PBE+D3(BJ) gives indium monosulfide (C2/m) (+1% biaxial strain in (001), no Poisson relaxation) an effective mass of electrons of 0.28 m0. When unstrained InS (orthorhombic, Pnnm) is measured, the electron mass is 0.4 m_e.
GGA-PBEsol gives Ag2As2HgMgS6 (P1) (uniaxial strain ∥ [100]: +1.5%) an effective mass of electrons of 0.43 m0.
GFN1-xTB (tight binding) gives Ag5Br4F (I4/mmm) an effective mass of electrons of 0.87 m0.
GFN1-xTB (tight binding) predicts that AgBr2Cu (R3m) (uniaxial strain ∥ [0001]: +0.75%) has an effective mass of electrons of 0.52 m0.
GLLB-SC gives a 2D sheet of zirconium molybdate an effective mass of electrons of 0.84 m0.
GGA-PBEsol gives LaScNb2O8 (C2) (on the lattice of LaYNb2O8) an effective mass of electrons of 1.46 m0.
RPBE predicts that Ba2LiO4Sc (P4/mmm) ((001) biaxial strain, ε = +0.5%) has an effective mass of electrons of 0.54 m0.
GGA-PBEsol gives Al2O5Zr (Cmcm) ((001) biaxial strain, ε = +1%) (remark: doubtful) an effective mass of electrons of 1.46 m0.